Computed values

| Formula | Symmetry | System | Functional | Result |
|---|---|---|---|---|
| rhombohedral Sc2Al3BN6 | R3 | - | PBEsol | volumetric mass density 3.475 g cm⁻³; nearest-neighbor distance averaged over all atoms 1.804 angstrom; a-axis lattice constant 5.479 angstrom; cell length c 14.65 angstrom; ⟨d⟩ from the Sc site to its 4 NNs 2.083 angstrom |
| tetragonal VCo4Ga3 | P4/mmm | - | PBEsol | volumetric mass density 8.930 g cm⁻³; nearest-neighbor distance averaged over all atoms 2.456 angstrom; a-axis lattice constant 2.843 angstrom; cell length c 11.41 angstrom; ⟨d⟩ from the V site to its 8 NNs 2.439 angstrom |
| hexagonal Gd3MgCd12 | P-6m2 | - | PBEsol | volumetric mass density 8.516 g cm⁻³; nearest-neighbor distance averaged over all atoms 3.042 angstrom; a-axis lattice constant 6.508 angstrom; cell length c 9.810 angstrom; ⟨d⟩ from the Mg site to its 12 NNs 3.154 angstrom |
| orthorhombic YSc2Sn4 | Immm | - | PBEsol | volumetric mass density 6.239 g cm⁻³; nearest-neighbor distance averaged over all atoms 2.941 angstrom; a-axis lattice constant 4.143 angstrom; unit-cell edge length b 4.189 angstrom; cell length c 20.05 angstrom; Sn-site bond distance averaged over the first neighbor shell 2.908 angstrom |
| trigonal ordered Ta0.5Nb0.5Pt2 | P-3m1 | - | r2SCAN | volumetric mass density 17.72 g cm⁻³; nearest-neighbor distance averaged over all atoms 2.710 angstrom; a-axis lattice constant 5.200 angstrom; cell length c 8.437 angstrom; ⟨d⟩ from the Pt site to its 6 NNs 2.602 angstrom |
| Nb6MoCu5 | Immm | - | r2SCAN | volumetric mass density 8.763 g cm⁻³; nearest-neighbor distance averaged over all atoms 2.690 angstrom; a-axis lattice constant 4.445 angstrom; unit-cell edge length b 6.198 angstrom; cell length c 13.36 angstrom; ⟨d⟩ from the Cu site to its 8 NNs 2.708 angstrom |
| YCoAl2 | Cmcm | - | PBEsol | volumetric mass density 4.878 g cm⁻³; nearest-neighbor distance averaged over all atoms 2.522 angstrom; a-axis lattice constant 4.005 angstrom; cell length c 6.975 angstrom; ⟨d⟩ from the Y site to its 13 NNs 3.087 angstrom |
| orthorhombic Au2Cu3NiBi2 | Amm2 | - | r2SCAN | volumetric mass density 12.62 g cm⁻³; nearest-neighbor distance averaged over all atoms 2.660 angstrom; a-axis lattice constant 4.151 angstrom; unit-cell edge length b 5.503 angstrom; cell length c 12.23 angstrom; ⟨d⟩ from the Bi site to its 12 NNs 3.091 angstrom |
| cubic ScBiO3 | Pm-3m | - | r2SCAN | volumetric mass density 7.616 g cm⁻³; nearest-neighbor distance averaged over all atoms 2.186 angstrom; a-axis lattice constant 4.038 angstrom; ⟨d⟩ from the Sc site to its 6 NNs 2.019 angstrom |
| CuAsSe4 | C2/c | - | PBEsol | volumetric mass density 5.158 g cm⁻³; nearest-neighbor distance averaged over all atoms 2.321 angstrom; a-axis lattice constant 9.177 angstrom; unit-cell edge length b 7.673 angstrom; cell length c 8.427 angstrom; lattice angle β of the conventional cell 99.58 degrees |
| Mn3FeCo2 | P4/mmm | - | PBEsol | volumetric mass density 8.566 g cm⁻³; nearest-neighbor distance averaged over all atoms 2.418 angstrom; a-axis lattice constant 2.796 angstrom; cell length c 8.394 angstrom; ⟨d⟩ from the Co site to its 14 NNs 2.587 angstrom |
| BaPb2GaO4F | I4/mcm | - | HSE06 | volumetric mass density 8.310 g cm⁻³; nearest-neighbor distance averaged over all atoms 2.193 angstrom; a-axis lattice constant 6.997 angstrom; cell length c 11.50 angstrom; ⟨d⟩ from the Pb site to its 8 NNs 2.666 angstrom |
| tetragonal Ti5ZnSi2 | I4/mmm | - | r2SCAN | volumetric mass density 4.933 g cm⁻³; nearest-neighbor distance averaged over all atoms 2.706 angstrom; a-axis lattice constant 3.894 angstrom; cell length c 16.03 angstrom; ⟨d⟩ from the Si site to its 12 NNs 2.720 angstrom |
| trigonal ZrTaSe4 | P-3m1 | - | r²SCAN+D3(BJ) | volumetric mass density 6.880 g cm⁻³; nearest-neighbor distance averaged over all atoms 2.640 angstrom; a-axis lattice constant 3.637 angstrom; cell length c 12.39 angstrom; ⟨d⟩ from the Zr site to its 6 NNs 2.661 angstrom |
| tetragonal V4FeZn | P4/mmm | - | PBEsol | volumetric mass density 7.170 g cm⁻³; nearest-neighbor distance averaged over all atoms 2.522 angstrom; a-axis lattice constant 2.927 angstrom; cell length c 8.783 angstrom; V-site bond distance averaged over the first neighbor shell 2.666 angstrom |
| orthorhombic LiGe6 | Cmcm | - | r2SCAN | volumetric mass density 4.807 g cm⁻³; nearest-neighbor distance averaged over all atoms 2.551 angstrom; a-axis lattice constant 4.017 angstrom; unit-cell edge length b 11.84 angstrom; cell length c 12.86 angstrom; ⟨d⟩ from the Li site to its 14 NNs 3.431 angstrom |
| W2ZnC | R-3m | - | r2SCAN | volumetric mass density 14.22 g cm⁻³; nearest-neighbor distance averaged over all atoms 2.298 angstrom; a-axis lattice constant 2.903 angstrom; cell length c 21.37 angstrom; ⟨d⟩ from the W site to its 3 NNs 2.128 angstrom |
| hexagonal SnSi2 | P6/mmm | - | PBEsol | volumetric mass density 5.013 g cm⁻³; nearest-neighbor distance averaged over all atoms 2.651 angstrom; a-axis lattice constant 4.223 angstrom; cell length c 3.751 angstrom; d_min(Sn–any atom) 3.076 angstrom |
| hexagonal V2CO | P63/mmc | - | r2SCAN | volumetric mass density 5.903 g cm⁻³; nearest-neighbor distance averaged over all atoms 2.042 angstrom; a-axis lattice constant 2.939 angstrom; cell length c 9.767 angstrom; ⟨d⟩ from the O site to its 6 NNs 2.204 angstrom |
| monoclinic KCN5O2 | Cc | - | HSE06 | volumetric mass density 1.924 g cm⁻³; nearest-neighbor distance averaged over all atoms 1.455 angstrom; a-axis lattice constant 11.57 angstrom; unit-cell edge length b 5.211 angstrom; cell length c 8.794 angstrom; lattice angle β of the conventional cell 94.86 degrees |
| hexagonal PtCu4In | P-6m2 | - | PBEsol | volumetric mass density 11.37 g cm⁻³; nearest-neighbor distance averaged over all atoms 2.488 angstrom; a-axis lattice constant 4.305 angstrom; cell length c 5.135 angstrom; Cu-site bond distance averaged over the first neighbor shell 2.723 angstrom |
| cubic NaAg3SnTe4 | P-43m | - | r2SCAN | volumetric mass density 5.184 g cm⁻³; nearest-neighbor distance averaged over all atoms 2.845 angstrom; a-axis lattice constant 6.787 angstrom; ⟨d⟩ from the Sn site to its 4 NNs 2.768 angstrom |
| monoclinic LaY2Al3O9 | Cm | - | HSE06 | volumetric mass density 4.939 g cm⁻³; nearest-neighbor distance averaged over all atoms 1.895 angstrom; a-axis lattice constant 12.92 angstrom; unit-cell edge length b 3.267 angstrom; cell length c 8.658 angstrom; lattice angle β of the conventional cell 94.57 degrees |
| COTe | R3m | - | HSE06+D3 | volumetric mass density 2.851 g cm⁻³; nearest-neighbor distance averaged over all atoms 1.413 angstrom; a-axis lattice constant 7.054 angstrom; cell length c 6.309 angstrom; Te-site bond distance averaged over the first neighbor shell 1.926 angstrom |
| tetragonal TaAg5Zn4 | P4/mmm | - | r2SCAN | volumetric mass density 10.26 g cm⁻³; nearest-neighbor distance averaged over all atoms 2.768 angstrom; a-axis lattice constant 2.875 angstrom; cell length c 19.22 angstrom; ⟨d⟩ from the Ag site to its 12 NNs 2.824 angstrom |
| Sr6AlInO2 | Fm-3m | -0.75% biaxial strain in the (001) plane | r2SCAN | volumetric mass density 4.175 g cm⁻³; nearest-neighbor distance averaged over all atoms 2.798 angstrom; shortest O–neighbor distance in the first coordination shell 2.575 angstrom; d_max from O to its first coordination shell 2.622 angstrom; out-of-plane strain ε⊥ for the (001) orientation 1.041 % |
| tetragonal FePt6Hg | P4/mmm | - | PBEsol | volumetric mass density 19.50 g cm⁻³; nearest-neighbor distance averaged over all atoms 2.716 angstrom; a-axis lattice constant 3.930 angstrom; cell length c 7.869 angstrom; ⟨d⟩ from the Hg site to its 12 NNs 2.838 angstrom |
| cubic ordered Sr0.25Ca0.75Po | Pm-3m | +1.5% biaxial strain in the (110) plane | HSE06 | volumetric mass density 5.849 g cm⁻³; nearest-neighbor distance averaged over all atoms 3.320 angstrom; shortest Po–neighbor distance in the first coordination shell 3.320 angstrom; d_max from Po to its first coordination shell 3.362 angstrom; out-of-plane strain ε⊥ for the (110) orientation -1.135 % |
| ZnY2Cu2 | P4/mbm | - | r2SCAN | volumetric mass density 6.155 g cm⁻³; nearest-neighbor distance averaged over all atoms 2.679 angstrom; a-axis lattice constant 7.256 angstrom; cell length c 3.794 angstrom; ⟨d⟩ from the Zn site to its 14 NNs 3.237 angstrom |
| GdNiGa4Ge2 | R-3m | - | PBEsol | volumetric mass density 7.253 g cm⁻³; nearest-neighbor distance averaged over all atoms 2.513 angstrom; a-axis lattice constant 4.066 angstrom; cell length c 30.71 angstrom; Ga-site bond distance averaged over the first neighbor shell 2.639 angstrom |
| orthorhombic Y4SiGeS2 | Cmmm | - | r2SCAN | volumetric mass density 4.644 g cm⁻³; nearest-neighbor distance averaged over all atoms 2.848 angstrom; a-axis lattice constant 8.081 angstrom; unit-cell edge length b 11.40 angstrom; cell length c 4.040 angstrom; ⟨d⟩ from the S site to its 6 NNs 2.855 angstrom |
| Co2Te | Cmcm | - | rVV10 | volumetric mass density 7.462 g cm⁻³; nearest-neighbor distance averaged over all atoms 2.461 angstrom; a-axis lattice constant 3.651 angstrom; unit-cell edge length b 16.26 angstrom; cell length c 3.681 angstrom; ⟨d⟩ from the Co site to its 10 NNs 2.519 angstrom |